InGaZnO4 in the amorphous phase, In atom (with a share of the trapped electrons; neighbours O at 2.12, 2.13, 2.21 and 2.27 Å; nearest metal In at 2.83 Å; 1.78 Å from the defect) at an O vacancy holding one H (charge -1; as H on metal; the missing O was bonded to 3 In and 1 Ga; nearest metals In at 1.6 Å, In at 1.8 Å, In at 2.2 Å, Zn at 3.5 Å and Ga at 3.6 Å) by r²SCAN (remark: a learned potential made the glass; metals trap two of the electrons, and in HSE06 such forms are almost never as stable as charge +1) => change in s-orbital occupation in the atomic sphere relative to the same atom in the defect-free structure 0.07
first transition state in the aqueous cleavage of the Si-O bond of Si(NH2)3-OSiH3 (a cluster model of silicon oxynitride) by HF with H3O⁺, 3 further explicit waters, etchant at 1 mol/L, its parts already together, associative path; at this point: Si-F forms and 2 H transfers by ωB97M-V/SMD//B3LYP-D4 => Wiberg bond order (WBO) of the silicon–oxygen bond to the leaving group 0.72, net atomic charge of the silicon centre from intrinsic atomic orbitals 1.80 e, IAO partial charge of the leaving oxygen atom -1.01 e, Wiberg bond index of the forming Si–F bond 0.15
O-transfer step from adsorbed CCO to the Mo(111) surface, CCO* → C2* + O* by optB88-vdW//rev-vdW-DF2 (remark: the same calculation in rev-vdW-DF2 missed its lab check) => activation energy from the adsorbed reactant 0.63 eV
Te-site Br in free-standing 2H-MoTe2 single layer by r2SCAN+rVV10+SOC (remark: such values missed their lab check) => (+1/0) level relative to the valence band maximum 0.63 eV, (+1/0) level's depth below the conduction band minimum 0.41 eV, ε(+1/0) vs. vacuum -4.31 eV, (0/−1) level relative to the valence band maximum 1.17 eV, (0/−1) level's depth below the conduction band minimum -0.14 eV, ε(0/-1) vs. vacuum -3.77 eV
gas-phase dissociative electron attachment e⁻ + TaCpCl4 → TaCl4⁻ + Cp by PBE0-D3(BJ)//ωB97X-D3(BJ) (remark: not checked against measurements; a ground state's spin is unsure) => 0 K thermochemical threshold energy 1.11 eV
β-gallium oxide, interstitial nitrogen atom (N_i), total magnetization (μB): 1 for q = +2, 2 for q = +1, metastable minimum for q = +2 by HSE06 (remark: such values missed their lab check) => relaxation energy in charge state +2, from the equilibrium geometry of charge state +1 1.64 eV, mean number of phonons emitted (Huang–Rhys factor) on relaxing in charge state +2 from the charge +1 geometry 61, 1D effective phonon energy ħΩ, charge +2, +2/+1 CCD 24 meV, relaxation energy in charge state +1, from the equilibrium geometry of charge state +2 1.67 eV, mean number of phonons emitted (Huang–Rhys factor) on relaxing in charge state +1 from the charge +2 geometry 60, 1D effective phonon energy ħΩ, charge +1, +2/+1 CCD 24 meV
LiTaO3 (R3c), LiNbO3-type structure, in compression along [10-10], other stresses relaxed by r²SCAN => ε_trans (⊥ load, ⊥ [-12-10]) at ε_axial = −0.8% 0.2 %, ε_trans (⊥ load, ⊥ [-12-10]) at ε_axial = −2% 0.6 %, ε_trans (⊥ load, ⊥ [-12-10]) at ε_axial = −4% 1.1 %, ε_trans (⊥ load, ⊥ [-12-10]) at ε_axial = −6% 1.8 %, ε_trans (⊥ load, ⊥ [-12-10]) at ε_axial = −8% 2.5 %, ε_trans (⊥ load, ⊥ [-12-10]) at ε_axial = −10% 3.2 %
the aqueous cleavage of the Si-O bond of Si(CH3)3-OSi(OH)3 (a cluster model of a silylated oxide or low-k film) by OH⁻, 3 further explicit waters, etchant at 1 mol/L, associative path by r2SCAN-D4/SMD//B3LYP-D4 (remark: this method missed its lab check) => G_rel of the reactant complex (RC) at 25 °C, with the infinitely separated reactants set to zero -16.2 kJ mol⁻¹, Gibbs free energy of the first transition state (Si-O bond formation) relative to the separated reactants at 25 °C 70.5 kJ mol⁻¹, ΔG(separated reactants → intermediate adduct) at 25 °C 64.3 kJ mol⁻¹, ΔG‡(TS2) with respect to the separated reactants for Si–O bond scission at 25 °C 71.6 kJ mol⁻¹, G(product complex) − G(separated reactants) at 25 °C -4.0 kJ mol⁻¹
a-SiO2 with an OH site density of 4.1 sites/nm², reaction [C2H2N3]* + Ru(EtCp)2 → EtCp* + [C2H2N3]Ru(EtCp) (Ru(EtCp)2 = bis(ethylcyclopentadienyl)ruthenium) at a full inhibitor layer of 1,2,4-triazole (bound by triazole + OH* → C2H2N3* + H2O; 3.4 per nm²), 1.45 nm² slab cell, gas phase at 10 Pa by transition-state theory on HSE06-D3(BJ)//r2SCAN+rVV10 (remark: not checked against measurements; a higher saddle may lie on the way; from a constrained structure, not a true saddle; one patch of a glass that a learned potential made; the slab has a lower form; with estimated vibrations) => Arrhenius Ea of the reaction from the adsorbed state at 250 °C 3.41 eV, log10(k/s⁻¹) from the adsorbed state at 250 °C -21.8, decadic logarithm of the reaction probability per incident molecule at 250 °C -33.2
amorphous Al2O3 with 7.2 OH per nm², reaction Mo(cht)(CO)3 → Mo(cht)(CO)2* + CO (Mo(cht)(CO)3 = tricarbonyl(cycloheptatriene)molybdenum) at a full inhibitor layer of acetic acid (bound by AcOH + OH* → C2H3O2* + H2O; 5.4 per nm²), 1.11 nm² cell, gas at 10 Pa by transition-state theory on rev-vdW-DF2//r2SCAN+rVV10 (remark: not checked against measurements; a surface atom is drawn up, over an unknown barrier; from a constrained structure, not a true saddle; one patch of a glass that a learned potential made; the final products' energy is unknown; the reference layer relaxed to a lower form; the slab has a lower form; with estimated vibrations) => log10 of net reaction events per site per second at 150 °C, disregarding competing reactions -41.1, log10 of net reaction events per site per second at 250 °C, disregarding competing reactions -33.7, log10 of net reaction events per site per second at 350 °C, disregarding competing reactions -28.6
Al3O3N glass, reaction Al-O + H2O → Al-OH + H-O of one molecule with one Al-O bond, one reaction site chosen for its low-lying saddle point, scissile bond 1.85 Å, target Al with a first shell of 4 O and 1 N, leaving O shared by 3 Al at 132° and 139° to the scissile bond by transition-state theory on r2SCAN+rVV10 (remark: not checked against measurements; a learned potential made the glass; other bonds change too; the search is unsure in glasses with a metal; includes the molecule's move from another atom, where it may react more easily; rough, as the saddle's unstable mode wasn't resolved; a higher saddle may lie on the way; no tunnelling or back reaction) => log10 of the first-order rate constant in s⁻¹ at 400 °C for a molecule adjacent to the bond 12.0, log10 of the first-order rate constant in s⁻¹ at 900 °C for a molecule adjacent to the bond 12.3
Si–C bond cleavage in the low-k organosilicate cluster model Si(OH)3–CH3 by OH⁻ with N(CH3)4⁺ in aqueous solution, 3 extra explicit H2O, [preassociated etchant] = 1 M, associative mechanism by r2SCAN-D4/SMD//B3LYP-D4 (remark: this method missed its lab check) => G_rel of the reactant complex (RC) at 25 °C, with the infinitely separated reactants set to zero -14.0 kJ mol⁻¹, Gibbs free energy of the first transition state (Si-O bond formation) relative to the separated reactants at 25 °C 45.9 kJ mol⁻¹, ΔG(separated reactants → intermediate adduct) at 25 °C 30.7 kJ mol⁻¹, Gibbs energy at 25 °C of the second transition state, where the Si–C bond is cleaved and hydrogen is transferred, referenced to infinitely separated reactants 117.5 kJ mol⁻¹, G(product complex) − G(separated reactants) at 25 °C -105.5 kJ mol⁻¹